According to r2SCAN, trigonal BaLaThTe₃ (P3m1, #156) has a B_0 of 52 GPa.